DFT results

| crystal | case | method | remark | result |
|---|---|---|---|---|
| (100)-oriented Si slab with a 2×1 reconstruction and every dimer atom singly terminated by Br | one impact of a neutral 50 eV Ar atom, incident along the normal, aimed at a point 0.1 Å from the highest atom, which is Br, on a line that passes 0.10 Å from Br 2.1 Å above the top and 0.70 Å from Si at the top, slab at 0 K, depths below the host's highest atom, negative above it | r2SCAN molecular dynamics | one trajectory, not a mean | gain in potential energy (at 0.8 fs) -0.01 eV; gain in potential energy (at 5 fs) 0.03 eV; gain in potential energy (at 9.2 fs) 0.69 eV; gain in potential energy (at 13.5 fs) 5.64 eV; gain in potential energy (at 19.5 fs) 34.94 eV; gain in potential energy (at 33.1 fs) 6.73 eV |
| alpha-cristobalite SiO2 (101) (chlorine coverage: 4.9 atoms/nm²) | recoil ejection of O from the surface, PKA: O with 2 O–Si bonds to the surface, depth from topmost atom: 1.87 Å, E_PKA = 11.28 eV, direction: outward normal, cell: 1.63 nm², temperature: 0 K, one trajectory | r2SCAN molecular dynamics | - | gain in potential energy (at 90.35 fs) 9.17 eV; gain in potential energy (at 117.35 fs) 9.16 eV; gain in potential energy (at 141.35 fs) 9.46 eV |
| graphite(0001) | one impact of a neutral 14 eV Ar atom, incident at 60° from the normal, on a line that passes 1.42 Å from C at the top and 1.17 Å from C at the top, slab at 0 K, depths below the host's highest atom, negative above it | r2SCAN molecular dynamics | one trajectory, not a mean | gain in potential energy (at 45.6 fs) 3.01 eV; gain in potential energy (at 51.2 fs) 2.78 eV; gain in potential energy (at 70.3 fs) 2.86 eV; gain in potential energy (at 89.4 fs) 2.25 eV; gain in potential energy (at 117.9 fs) 2.25 eV; gain in potential energy (at 137 fs) 2.50 eV |
| Si0.5Ge0.5(100)-(2×1):Cl surface with one Cl bonded to each dimer atom | one impact of a neutral 50 eV Ar atom, incident along the normal, aimed at a point 0.1 Å from the middle of the widest gap between the top atoms, on a line that passes 1.85 Å from Ge 1.2 Å below the top and 0.23 Å from Ge 2.5 Å below the top, slab at 0 K, depths below the host's highest atom, negative above it | r2SCAN molecular dynamics | one trajectory, not a mean | gain in potential energy (at 0.8 fs) -0.03 eV; gain in potential energy (at 5 fs) 0.03 eV; gain in potential energy (at 9.2 fs) 0.32 eV; gain in potential energy (at 13.4 fs) 0.88 eV; gain in potential energy (at 17.6 fs) 1.21 eV; gain in potential energy (at 21.9 fs) 0.97 eV |